Computed values

substitutional N on an O site near the amorphous SiO2/amorphous InGaZnO4 interface, distance to interface 1 = 1.3 Å, in a-InGaZnO4, nearest neighbors 1 × Ga, 2 × In | DFT-r2SCAN (remark: one site in one model; a metastable level in HSE06; the glass itself may hold the carrier; includes a wider rearrangement of the stack; an unsure charge correction; the same calculation in HSE06 missed its lab check) | Fermi level above the amorphous InGaZnO4 VBM at which charge states +4 and 0 have equal formation energy 0.95 eV